[r²SCAN+rVV10] Fe4AlGe in C2/m: modulus of elasticity in shear = 73 GPa, E = 190 GPa